DFT results

formula & symmetry & system & method & remark & result \\
\hline
LiZrTa & P6$_{3}$/mmc, hexagonal & (10-10) facet, 16.5 Å thick film & optB88-vdW & - & work function 3.04 eV \\
HfTe$_{3}$ (hafnium tritelluride) & - & neutral tellurium monovacancy (V$_{\mathrm{Te}}$) (next to 4 Hf) in a sheet, 32 atoms per supercell & DFT-PBEsol & - & vertical height h between the lowest and highest atoms 6.803 Å; mean outward relaxation of the nearest neighbours around the defect 0.169 Å; largest displacement of a host atom 0.211 Å \\
ZrSnSe$_{4}$ & I-4, tetragonal & - & DFT-PBE & doubtful & directionally averaged hole effective mass (harmonic mean) 0.652 m_0 \\
β-tin(IV) nitride & P6$_{3}$/m, hexagonal & (0001) facet, 5.2 Å thick film & SevenNet-0 (machine-learned potential) & - & specific surface energy 1.43 J/m2 \\